Simulation summary

Q: What does PBEsol give for hexagonal BaCuSn in P6_3/mmc, No. 194?
A: The D(E) averaged from about 0.4 eV below to about 0.4 eV above EF is 0.727 states/eV per atom.